DFT results

* α-cristobalite SiO2(101) with 4.9 single silanols per nm², band of the bend of OH bonded to Hf (mixed with the torsion of OH bonded to Si; one mode per cell) at the reacting site before the step O-HfCl2(OH)* + H2O → O-HfCl(OH)2* + HCl (earlier: HfCl4 binds at O-H and loses Cl as HCl, then H2O replaces the grafted group's Cl with OH, releasing HCl), 1.6 nm² cell: r2SCAN+rVV10 (remark: such values missed their lab check in r2SCAN+rVV10) wave number (harmonic) 635 1/cm, ω_harm (D in place of H) 473 1/cm